Tm4Y2S9 (thulium yttrium sulfide) (P-1, no. 2) | r2SCAN | enthalpy of formation -2.38 eV/atom
MnAs3 (manganese arsenide) (Im-3, no. 204) | r2SCAN | largest atomic magnetic moment 3.56 μB | μ_0M_s 0.00 T | absolute value of the spin polarization at EF 0.0 % | energetic preference for ferromagnetism over the lowest-lying alternative ordering -20 meV per magnetic atom
GdO(OH) (P21/m, no. 11) | r2SCAN | computed min. direct gap 4.44 eV
CsAs3O4Cl2 (P1, no. 1) | r2SCANh | enthalpy of formation -1.39 eV/atom
LiTaS2 (lithium tantalum sulfide) (P-6m2, no. 187) | r2SCAN | enthalpy of formation -1.40 eV/atom
Pm3Ac2S4 (promethium actinium sulfide) (P-3m1, no. 164) | r2SCAN+rVV10 | crystallographic density Dx 6.90 g/cm3 | energy above the convex hull of competing phases 38 meV per atom | D(EF) 0.48 per eV per atom
Ca2TiO4 (P21) | r2SCAN | average volume per atom 15.7 Å³/atom
Rb2NiPdF6 (rubidium nickel palladium fluoride) (Fm-3m, no. 225) | r2SCAN+U | largest atomic magnetic moment 1.69 μB | μ_0M_s 0.00 T | energetic preference for ferromagnetism over the lowest-lying alternative ordering -163 meV per magnetic atom
VO (Cmc21) | r2SCAN+U+rVV10 | computed min. direct gap 2.29 eV
BaMg2Sb2 (barium magnesium antimonide) (I4/mmm, no. 139) | HSE06 | computed E_gap 0.87 eV
rhombohedral GeTe | HSE06 | computed E_gap 0.75 eV [experimental value: optical gap = 0.5 eV]
cubic perovskite LiEuH3 | r2SCAN+rVV10 | enthalpy of formation -0.63 eV/atom
NaFeCrO5 (sodium iron chromium oxide) (P21, no. 4) | r2SCAN+U | crystallographic density Dx 2.71 g/cm3
Eu2PCl (R-3m) | r2SCAN+rVV10 | enthalpy of formation -1.99 eV/atom
Lu3O4I (Cmcm, no. 63) | PBE | magnetization M 0.00 μ_B/atom
CaCd4Mn2O8 (calcium cadmium manganese oxide) (Immm, no. 71) | r2SCAN | largest atomic magnetic moment 4.29 μB | μ_0M_s 0.00 T | energetic preference for ferromagnetism over the lowest-lying alternative ordering -1.6 meV per magnetic atom
CaPd3Si2 (calcium palladium silicide) (Imma, no. 74) | r2SCAN | enthalpy of formation -0.82 eV/atom
CsZrTc2Te6 (cesium zirconium technetium telluride) (P-1, no. 2) | the learned potential PET-MAD, at its own relaxed structure and not DFT's | V0 (MLIP-relaxed structure) 35.68 Å³/atom | formation energy from a machine learning potential at its own optimized geometries -0.655 eV/atom | ΔE_MLIP vs. competing phases (all phases MLIP-relaxed) 54 meV per atom
HgCdTe2 (mercury cadmium telluride) (R3m, no. 160) | r2SCAN+rVV10 | elastic shear modulus 13 GPa | tensile modulus 36 GPa
Tm2Ag5In (R-3m), no spin | PBE | elastic shear modulus 17 GPa | tensile modulus 46 GPa
spinel LiV2O4 | r2SCAN+U | crystallographic density Dx 4.11 g/cm3 | D(EF) 0.092 per eV per atom
Os9Ir intermetallic (R3m, no. 160) | r2SCAN | computed E_gap 0.00 eV
Ho2ReOsB4 (holmium rhenium osmium boride) (Pmn21, no. 31) | PBE (remark: 4f moments left out) | magnetization M 0.00 μ_B/atom
AgNbCl6 (silver niobium chloride) (P312, no. 149) | vdW-DF-cx | average volume per atom 23.9 Å³/atom
KBaSb (P63/mmc) | PBEsol | temperature derivative of the energy gap near 300 K at constant lattice parameters 0.078 meV/K | ε∞ (PBEsol) 9.2 | static dielectric constant (PBEsol) 20.5 | average polar phonon energy (PBEsol) 14 meV
RbAgC2 (P4/mmm) | r2SCAN | crystallographic density Dx 3.37 g/cm3 | cohesive energy (E_coh) 4.39 eV/atom
LaAu2 intermetallic (P6/mmm, no. 191), spin-restricted | r2SCAN | crystallographic density Dx 12.14 g/cm3 | cohesive energy (E_coh) 4.48 eV/atom | D(EF) 0.72 per eV per atom
Ti6CSb2N (Fm-3m, no. 225) | PBE | largest atomic magnetic moment 0.35 μB | μ_0M_s 0.28 T | absolute value of the spin polarization at EF 26 % | energetic preference for ferromagnetism over the lowest-lying alternative ordering 13 meV per magnetic atom
CsTl4BrF4 (Cmcm, no. 63) | r2SCAN+rVV10 | enthalpy of formation -1.90 eV/atom
CsCu2CrSe4 (cesium copper chromium selenide) (Ama2, no. 40) | r2SCAN | average volume per atom 26.9 Å³/atom
KMgBr3 (potassium magnesium bromide) (R3m, no. 160) | DD-r2SCANH with spin-orbit coupling | smallest vertical gap relative to the band gap Eg, both from DD-r2SCANH 0.20 eV
MnTcO3 (manganese technetium oxide) (R3c, no. 161), transition: Néel | r2SCAN+U fit to orders, Monte Carlo | Néel temperature TN from a fit to the energies of magnetic orderings 440 K